PdGaSn3 (space group C2/m) was studied in r2SCAN, where its absolute value of the nuclear quadrupole coupling constant of gallium equals 41.9 MHz and its Ga NQR frequency ν_NQR (highest line) equals 21.6 MHz.